Simulation summary

1. orthorhombic sodium copper phosphide (Na2CuP) in No. 63: r2SCAN's harmonic phonons, and in part a learned potential's expansion of a structure that it relaxed and DFT didn't band-gap ZPR with r2SCAN phonons -48 meV, band gap renormalization at room temperature relative to the static lattice (r2SCAN phonons) -71 meV, dE_g/dT near 300 K (r2SCAN phonons) -0.123 meV/K
2. cubic sodium lanthanum oxide (Na3LaO3) in No. 221: r2SCAN's harmonic phonons, and in part a learned potential's expansion of a structure that it relaxed and DFT didn't band-gap ZPR with r2SCAN phonons -377 meV, band gap renormalization at room temperature relative to the static lattice (r2SCAN phonons) -403 meV, dE_g/dT near 300 K (r2SCAN phonons) -0.226 meV/K
3. wurtzite beryllium oxide in No. 186: r2SCAN's harmonic phonons, and in part a learned potential's expansion of a structure that it relaxed and DFT didn't band-gap ZPR with r2SCAN phonons -934 meV, band gap renormalization at room temperature relative to the static lattice (r2SCAN phonons) -1001 meV, dE_g/dT near 300 K (r2SCAN phonons) -0.581 meV/K